First-principles data

We ran PBE+U on cubic Ba4MoMn3O12 in Im-3m and found that its maximum local spin moment is 3.820 μB.
When hexagonal WRuO4 in P-6m2 is calculated with HSE06, the maximum local spin moment is 1.086 μB.
We ran r2SCAN on orthorhombic Li2Ni2BiO6 in C222_1 and found that its maximum local spin moment is 1.620 μB.
We ran optB88-vdW on orthorhombic LaTi2NbO7 in Cmcm (on the lattice of LaY2NbO7) and found that its maximum local spin moment is 0.608 μB.
We ran LDA on trigonal Hf3VS8 in P-3m1 (+1% biaxial strain in the (0001) plane) and found that its maximum local spin moment is 1.166 μB.
When orthorhombic CaFeOS in Cmc2_1 (-1.5% biaxial strain in the (001) plane) is calculated with PBE, the maximum local spin moment is 2.985 μB, the E_strain is 2.828 meV per atom and the average in-plane normal stress (+ tensile, − compressive) is -1.726 GPa.
We ran PBE+U on VAl3O6 in Pc and found that its maximum local spin moment is 1.900 μB.
We ran PBE+U on trigonal SrCuMnF6 in P-31c and found that its maximum local spin moment is 4.640 μB.